| compound | theory | remark | minimum thermal conductivity at 300 K (Cahill-Pohl model) [W/m-K] | high-temperature limit of the Cahill-Pohl minimum thermal conductivity [W/m-K] | longitudinal elastic wave speed [km s⁻¹] | transverse sound velocity [km s⁻¹] |
|---|---|---|---|---|---|---|
| AlOxNy glass (N/(N+O) = 0.43) | r²SCAN+rVV10 | a learned potential made the glass | 1.5 | 2.2 | 9.05 | 5.09 |
| Al0.39La0.37Mg0.24O1.38 glass | r²SCAN+rVV10 | a learned potential made the glass | 0.96 | 1.1 | 5.54 | 2.86 |
| Zr0.6Ba0.4O1.6 glass | r²SCAN+rVV10 | a learned potential made the glass | 0.74 | 0.80 | 4.60 | 2.29 |
| Si0.79H0.21 glass (density 2.191 g/cm³) | r²SCAN+rVV10 | a learned potential made the glass | 1.1 | 1.3 | 7.35 | 4.14 |
| Si0.67H0.33 glass (density 1.836 g/cm³) | r²SCAN+rVV10 | a learned potential made the glass; the alloy has partly unmixed | 0.96 | 1.1 | 6.02 | 3.57 |
| Si0.64La0.22Mg0.08K0.06O1.72 glass | r²SCAN+rVV10 | a learned potential made the glass | 0.92 | 1.0 | 5.17 | 2.81 |
| Nb0.68La0.32O2.18 glass | r²SCAN+rVV10 | a learned potential made the glass | 0.78 | 0.84 | 4.51 | 2.31 |
| Zn0.57Mg0.2Ga0.14Al0.09O1.115 glass | r²SCAN+rVV10 | a learned potential made the glass | 1.1 | 1.2 | 5.69 | 2.87 |
| amorphous C79B12H9 at 2.801 g/cm³ | r²SCAN+rVV10 | a learned potential made the glass; the glass is under strong stress | 1.9 | 5.1 | 14.5 | 8.77 |
| Si0.55Al0.27B0.11Ti0.07O1.81 glass | r²SCAN+rVV10 | a learned potential made the glass; the cells have voids | 1.1 | 1.3 | 6.13 | 3.47 |
| Zr0.57Ti0.22Y0.21O1.895 glass | r²SCAN+rVV10 | a learned potential made the glass | 1.1 | 1.3 | 6.06 | 3.08 |
| amorphous Al65Pb25Si10 oxide | r²SCAN+rVV10 | a learned potential made the glass | 0.86 | 0.95 | 4.71 | 2.55 |